First-principles data

Q: What does HSE06 give for K2SrP2O6 (C2/m, No. 12)?
A: The calculated Eg (direct) is 6.82 eV and the bandgap calculated with spin–orbit coupling (SOC) is 6.32 eV.

Task: estimate the HSE06 result for CsRbFeBr4 (P-1).
Answer: calculated electronic band gap 3.57 eV

Task: estimate the r2SCAN result for La3AcO4Cl4 (Pmm2, No. 25).
Answer: occupation n_5d per La atom 1.2, normalized first moment of the occupied La 5d projected density of states about the VBM -1.79 eV, occupation n_4f per La atom 0.2, normalized first moment of the occupied La 4f projected density of states about the VBM -0.88 eV, occupation n_6d per Ac atom 1.1 and normalized first moment of the occupied Ac 6d projected density of states about the VBM -1.89 eV

Task: estimate the r2SCAN result for Y2Rh5AlB2 (P4/mbm, No. 127).
Answer: ε2 at 3 eV excluding the intraband (Drude) term 12 and ε2 at 5 eV excluding the intraband (Drude) term 10

Q: What does r2SCAN give for Ti2TaIr (Ama2, No. 40)?
A: The Ti–Ta nearest-neighbor distance is 2.52 angstrom, the first-neighbor distance r(Ti–Ti) is 2.53 angstrom and the Ta–Ir nearest-neighbor distance is 2.80 angstrom.

Task: estimate the r2SCAN result for YPd4Ga2Al (R-3m, No. 166).
Answer: ε2 at 3 eV excluding the intraband (Drude) term 5.9 and ε2 at 5 eV excluding the intraband (Drude) term 6.6

Q: What does r2SCAN give for AgN3O4 (Pbca, No. 61)?
A: The stiffness matrix element C44 is 10.1 GPa, the stiffness matrix element C55 is 5.4 GPa and the stiffness matrix element C66 is 5.6 GPa.

Q: What does r2SCAN give for Zr3AsP2 (P6_3/mmc, No. 194)?
A: The bulk modulus is 137 GPa.

Task: estimate the r2SCAN result for the Mössbauer signal from 121Sb nuclei in Nb4ZnC2Sb (P-6m2, No. 187).
Answer: δ(Sb) relative to InSb 0.86 mm/s, quadrupolar coupling constant at the Sb nucleus 6.18 mm/s, Vzz(Sb) -14.1 ×10²¹ V/m² and asymmetry parameter of the electric field gradient at Sb 0.00

Task: estimate the r2SCAN+U result for SrNp2F11 (Ibam).
Answer: density of electronic states at εF 0.41 per eV per atom

Task: estimate the r2SCAN result for Y3Sc (Cmcm, No. 63).
Answer: ΔHf 0.03 eV/atom

Task: estimate the r2SCAN result for CuRhS2 (R-3m, No. 166).
Answer: average Bader volume per Cu atom 19.8 Å³, average Bader volume per Rh atom 14.0 Å³ and average Bader volume per S atom 19.4 Å³

Task: estimate the r2SCAN result for Re3S4Br (P21/c).
Answer: calculated electronic band gap 1.91 eV
When Re3S4Br (phase not stated) is measured, the band gap is 1.7 eV (probable indirect transition, photocurrent action spectrum).

Task: estimate the r2SCAN result for Y5CuS4 (C2/m, No. 12).
Answer: ΔHf -1.86 eV/atom

Q: What does r2SCAN+rVV10 give for Ag2RuCl6 (P-1, No. 2)?
A: The hole effective mass at 5° from [10−1] is 2.1 m0, the hole effective mass at 21° from the normal to the ac plane is 2.8 m0 and the hole effective mass at 3° from [111] is 25 m0.

Task: estimate the r2SCAN result for TiTaC2 (R-3m, No. 166).
Answer: ε2 at 0.5 eV excluding the intraband (Drude) term 14, ε2 at 0.75 eV excluding the intraband (Drude) term 8.0, ε2 at 1 eV excluding the intraband (Drude) term 6.4, ε2 at 1.25 eV excluding the intraband (Drude) term 6.7, ε2 at 1.5 eV excluding the intraband (Drude) term 7.2 and ε2 at 2 eV excluding the intraband (Drude) term 6.6

Task: estimate the r2SCAN+U result for Li2CeYF8 (I-4, No. 82).
Answer: Vzz(Y) -2.21 ×10²¹ V/m² and asymmetry parameter of the electric field gradient at Y 0.00

Task: estimate the r2SCAN+U+rVV10 result for FrNiI3 (P6_3/mmc, No. 194).
Answer: m*_DOS (electrons) 5.2 m0, conduction band effective density of states Nc at room temperature 3e+20 cm⁻³, energy offset of the next same-spin conduction band 0.00 eV, hole effective mass 1.3 m0, hole density-of-states effective mass 1.2 m0 and NV (300 K) 3.2e+19 cm⁻³

Task: estimate the r2SCAN result for V6Ga2Al (P-1, No. 2).
Answer: stiffness matrix element C45 16.6 GPa, stiffness matrix element C46 23.2 GPa and stiffness matrix element C56 5.6 GPa

Task: estimate the r2SCAN result for Sr2Pt6AlB (R-3m, No. 166).
Answer: shear modulus 47.3 GPa, Young's modulus 127 GPa, Poisson ratio 0.34, ρ_calc 12.4 g/cm3, bulk modulus B 134 GPa and universal elastic anisotropy index 0.48

Task: estimate the r2SCAN result for K2RhH2F8 (P2_1/c, No. 14).
Answer: E_VBM − E_VBM(opposite spin) 0.29 eV and energy of the other spin channel's band edge above the conduction band minimum 1.90 eV

Q: What does r2SCAN+rVV10 give for Cs2CrSe2S (C2/c, No. 15)?
A: The hole effective mass at 18° from [10−1] is 1.1 m0, the effective mass of holes in the b direction is 7.6 m0 and the hole effective mass at 16° from [101] is 8.8 m0.

Q: What does r2SCAN+rVV10 give for NaPaPuS4 (Imma, No. 74)?
A: The average Bader charge of Na is 0.87 e, the average Bader charge of Pa is 2.25 e, the average Bader charge of Pu is 1.84 e and the average Bader charge of S is -1.24 e.

Task: estimate the r2SCAN result for SrLa3Ru (Cmmm, No. 65).
Answer: shear modulus 13.3 GPa, Young's modulus 34.6 GPa, Poisson ratio 0.30, ρ_calc 5.29 g/cm3, bulk modulus B 27.9 GPa and universal elastic anisotropy index 0.10